Simulation summary

compound	symmetry	functional	critical temperature T_c (Coulomb pseudopotential μ* = 0.10, 4f moments excluded) [K]	critical temperature T_c (Coulomb pseudopotential μ* = 0.16, 4f moments excluded) [K]
Ni4TbB	P6/mmm, hexagonal	r²SCAN	0.00	0.00
NiHoGe3	Cmmm, orthorhombic	r²SCAN	1.1	0.26
In2IrNd	Cmcm, orthorhombic	r²SCAN	1.4	0.48
Al2Au2Tb	P4/nmm, tetragonal	r²SCAN	0.87	0.22
IrMgTb4	F-43m, cubic	r²SCAN	1.1	0.35
Rh7Ho4Ge6	Im-3m, cubic	r²SCAN	0.36	0.00
Sn6NiTm2	Cmmm, orthorhombic	r²SCAN	0.00	0.00
InPtTm	P-62m, hexagonal	r²SCAN	1.5	0.48
Sm2Li2Ge3	Cmcm, orthorhombic	r²SCAN	0.00	0.00
Ir2SmGe2	P4/nmm, tetragonal	r²SCAN	3.7	1.9
InAuPr	P-62m, hexagonal	r²SCAN	0.19	0.00
Sn6NiHo2	Cmmm, orthorhombic	r²SCAN	0.00	0.00
Ni2Dy5Sb	I4/mcm, tetragonal	r²SCAN	2.5	1.3
RuMg2Er2	I4/mmm, tetragonal	r²SCAN	0.00	0.00
GaCdDy	P-62m, hexagonal	r²SCAN	0.00	0.00
InPd2Tb2	P4/mbm, tetragonal	r²SCAN	0.43	0.00